Task: estimate the r2SCAN ΔSCF on r2SCAN+rVV10 geometries result for a surface N atom (bonded to 2 H and Al, and to Al of the adsorbate; donating 2 H bonds to N; level with the adsorbate-free surface's top heavy atom) beside the adsorbed product of the step N-AlEt2* + NH3 → N-AlEt(NH2)* + C2H6 (earlier: AlEt3 monomer binds at N-H and loses Et as C2H6) on (NH2 + H)/AlN(10-10) (one Al-NH2 bond per top Al, one N-H bond per top N) (1.08 nm⁻² coverage) (remark: its lab check passed, but had no case like this; the product may have lower forms).
Answer: N 1s BE (vs. E_vac of the adsorbate-free surface, one-point calibration to experiment) 402.65 eV, N 1s binding energy shift relative to the substrate peak 1.78 eV, N 1s XPS shift due to initial-state effects, measured from the substrate's own peak 0.75 eV and N 1s final-state shift vs. the substrate line 1.03 eV

Task: estimate the PBEsol ΔSCF on r2SCAN+rVV10 geometries result for an N atom (in a molecule with no bond to the surface; bonded to 2 C and Hf; one of 4 alike) of intact adsorbed Hf(NEtMe)4 on α-cristobalite SiO2(101) with 4.9 Q³ silanols/nm² (0.61 nm⁻² coverage) (remark: its lab check passed, but had no case like this; at best metastable, as a reacted form is lower).
Answer: N 1s BE (vs. E_vac of the adsorbate-free surface, one-point calibration to experiment) 403.11 eV